DFT results

- Mn2GeO4, (010) film, about 14 Å thick, with Zn for the outermost Mn: r2SCAN magnetic moment 0.95 μB per atom
- Zr$_6$PdSe$_2$, slab cut parallel to the (10-10) plane, film thickness ~13 Å, plane indexed on the ordered lattice, Ti replacing the outermost Zr atoms: PBEsol magnetic moment 0.16 μB per atom
- β-RbCrCl$_3$(110) surface, film 12.0 angstroms in thickness: PBEsol (remark: not the ground state) magnetic moment 0.80 μB per atom
- GdSI in Pmmn, orthorhombic, 2D sheet, 2 monolayers: rVV10 magnetic moment 2.33 μB per atom
- TiCo3, (0001) film, about 8 Å thick, with Pt for the outermost Ti: PBEsol (remark: doubtful) magnetic moment 0.95 μB per atom
- Rb$_4$NiO$_4$(010) surface in C2/m, monoclinic, film 6.3 angstroms in thickness: PBEsol magnetic moment 0.22 μB per atom
- monoclinic VPtSe4 in C2/m, No. 12, freestanding sheet, 1-layer-thick film: BEEF-vdW magnetic moment 0.16 μB per atom
- Cs2NaFeCl6 double perovskite in Fm-3m: PBEsol magnetic moment 0.50 μB per atom
- rhombohedral CoAlF6(10-10) surface in R-3, No. 148, 4.3 Å thick layer: PBEsol magnetic moment 0.50 μB per atom
- Ti3PdPt2In3 in P-6: BEEF-vdW magnetic moment 0.18 μB per atom
- FeCoSi(10-10) surface in P-62m, hexagonal, film 5.1 angstroms in thickness: HISS magnetic moment 1.44 μB per atom
- Pu$_2$Pt$_2$In(100) surface in P4/mbm, tetragonal, film 11.3 angstroms in thickness: r2SCAN (remark: not the ground state) magnetic moment 2.10 μB per atom
- nickel metasilicate(001) surface in C2/c, monoclinic, film 7.3 angstroms in thickness: r2SCAN+rVV10 magnetic moment 0.40 μB per atom
- MnFe$_4$ in Fmmm, orthorhombic: PBEsol magnetic moment 1.84 μB per atom
- AuCrTe$_2$ in R-3m, rhombohedral: r2SCAN+rVV10 magnetic moment 0.75 μB per atom
- CsCo$_2$S$_2$ in I4/mmm, tetragonal: LDA magnetic moment 0.30 μB per atom